Calculated properties

Within r²SCAN on HSE06 geometries, the V_{O}-V_{O} associate in monoclinic ZrO₂ (#14) (charge -1, spin 1/2, on the O site with 4 Zr at a mean 2.21 Å and the O site with 4 Zr at a mean 2.21 Å, about Ci symmetry, nucleus: Zr with 5 O at 2.06 to 2.26 Å, with the most spin, mean of 2 alike) (remark: hardly checked against measurements for such a metal; the orbital term is left out, and may be large; the isotropic part lacks core polarization; in a test radical the isotropic part was over 25% off the all-electron value) is found to have a b(⁹¹Zr) (axial hf coupling, A∥ = a + 2b) of 7.30 MHz.